First-principles data

At the HSE06 level, the Ba–Sn complex (BaHf–SnHf) in baddeleyite-type HfO2 (charge -1, spin 1/2, about C1 symmetry, nucleus: O with 1 O at 2.04 Å and 3 Hf at 2.11 to 2.23 Å, with the most spin) shows a smallest-magnitude principal value of the ¹⁷O hyperfine tensor of 11.1 MHz, an intermediate-magnitude principal value of the ¹⁷O hyperfine tensor of 12.1 MHz, a principal component of A(¹⁷O) with the largest absolute value of -256 MHz and a core-polarization contribution to the ¹⁷O isotropic hyperfine coupling constant of 76.7 MHz.
At the rev-vdW-DF2 level, the band of the antisymmetric deformation of CH3 bonded to Si (6 modes per cell) at the reacting site before the step O-SiMe3* + AlMe3 → O-AlMe2* + SiMe4 (earlier: SiMe3(NMe2) binds at O-H and loses NMe2 as HNMe2) on hydroxylated (101) face of α-cristobalite SiO2 with 4.9 OH nm⁻² present as single silanols (cell covering 1.6 square nanometres) (remark: not checked against measurements) shows an IR intensity per cell from the dynamic dipole normal to the surface of 9.1 km/mol.